[r2SCAN] Si-I, Zn_Si–Hᵢ pair, charge -1 (remark: such values missed their lab check; one k-point can split like atoms by about 0.3 eV; the frozen core may make Si's shifts 10 to 20% too large): initial-state Si 2p core-level binding energy shift relative to the pristine crystal for an atom 2.3 Å from the defect center = -0.20 eV, initial-state Si 2p core-level binding energy shift relative to the pristine crystal for an atom 2.4 Å from the defect center = -0.92 eV, ΔE_B(Si 2p) relative to the perfect crystal (initial state, mean of 2 atoms 2.7 Å from the defect centre) = -0.97 eV, ΔE_B(Si 2p) relative to the perfect crystal (initial state, mean of 2 atoms 3.6 Å from the defect centre) = -0.25 eV, initial-state ΔE_B(Si 2p) w.r.t. perfect crystal (avg. of 2 atoms at r = 3.7 Å from defect center, lower-valued of 2 site types at this r) = -0.35 eV, initial-state Si 2p core-level shift (CLS, binding-energy scale) from pristine bulk for one atom in the shell 3.7 Å from the defect center, higher in value of the shell's 2 site classes = -0.13 eV
[r2SCAN] 4H-SiC, Si_C–Cᵢ pair, 4H polytype, charge 0, on the C site with 4 Si at 1.89 Å (remark: such values missed their lab check; the frozen core may make Si's shifts 10 to 20% too large): initial-state Si 2p core-level binding energy shift relative to the pristine crystal for an atom 0.9 Å from the defect center = -1.78 eV, initial-state Si 2p core-level binding energy shift relative to the pristine crystal for an atom 1.9 Å from the defect center = -0.08 eV, initial-state Si 2p core-level binding energy shift relative to the pristine crystal for an atom 2.2 Å from the defect center = -0.18 eV, initial-state Si 2p core-level binding energy shift relative to the pristine crystal for an atom 2.3 Å from the defect center = -0.74 eV, initial-state Si 2p core-level binding energy shift relative to the pristine crystal for an atom 2.5 Å from the defect center = -0.75 eV, initial-state Si 2p core-level binding energy shift relative to the pristine crystal for an atom 3.1 Å from the defect center = -0.09 eV
[r2SCAN] low quartz (SiO₂), point defect As_O, charge +1 (remark: such values missed their lab check; the ground state's spin is unsure; the frozen core may make Si's shifts 10 to 20% too large): initial-state Si 2p BE shift vs. pristine bulk (one atom at 2.3 Å from the defect center, lower-valued of 2 distinct environments there) = 0.88 eV, initial-state Si 2p core-level shift (CLS, binding-energy scale) from pristine bulk for one atom in the shell 2.3 Å from the defect center, higher in value of the shell's 2 site classes = 1.01 eV, initial-state Si 2p core-level binding energy shift relative to the pristine crystal for an atom 3.0 Å from the defect center = 1.19 eV, initial-state Si 2p core-level binding energy shift relative to the pristine crystal for an atom 3.5 Å from the defect center = 0.83 eV, initial-state Si 2p core-level binding energy shift relative to the pristine crystal for an atom 4.0 Å from the defect center = 1.06 eV
[r2SCAN] β-Si3N4 [P63/m], C on Si's site next to Ge on Si's site, charge -2 (remark: such values missed their lab check): initial-state Si 2p core-level binding energy shift relative to the pristine crystal for an atom 2.8 Å from the defect center = -0.81 eV, initial-state N 1s core-level binding energy shift relative to the pristine crystal for an atom 2.9 Å from the defect center = -0.71 eV, initial-state Si 2p core-level binding energy shift relative to the pristine crystal for an atom 3.0 Å from the defect center = -2.02 eV, initial-state N 1s core-level binding energy shift relative to the pristine crystal for an atom 3.0 Å from the defect center = -0.70 eV, initial-state N 1s BE shift vs. pristine bulk (one atom at 3.3 Å from the defect center, lower-valued of 2 distinct environments there) = -1.30 eV, initial-state N 1s core-level shift (CLS, binding-energy scale) from pristine bulk for one atom in the shell 3.3 Å from the defect center, higher in value of the shell's 2 site classes = -0.81 eV